First-principles data

| formula | space group | case | method | remark | ⁹¹Zr quadrupole coupling constant C$_{Q}$ [MHz] |
|---|---|---|---|---|---|
| m-zirconia | - | titanium–vacancy defect pair ($\mathrm{Ti_{Zr}}$–$\mathrm{V_{O}}$), charge +1, spin 1/2, on the O site with 3 Zr at a mean 2.09 Å, about C1 symmetry, nucleus: Zr with 7 O at 2.07 to 2.31 Å, 3.34 Å from the atom with the most spin | PBEsol on HSE06 geometries | not checked against measurements | -31.7 |
| HZO (HfZrO$_{4}$) | Pc, no. 7 | aluminum–tungsten defect pair ($\mathrm{Al_{Zr}}$–$\mathrm{W_{Hf}}$), polar orthorhombic phase, Hf and Zr in alternate (001) planes, charge -3, spin 1, about C1 symmetry, nucleus: Zr with 7 O at 2.04 to 2.29 Å, 3.44 Å from the atom with the most spin | DD-PBE0 on HSE06 geometries | not checked against measurements | 18.3 |